DFT results

r²SCAN with independent particles and G0W0's gap, at 308 nm predicts that BOF (Pca2₁) (gap: G0W0, wavelength: 308, thickness: 500) has a sub-direct-gap refractive index n(308 nm) of 1.44 and an optical birefringence at λ = 308 nm (provided ħω is below the direct bandgap) of 0.013.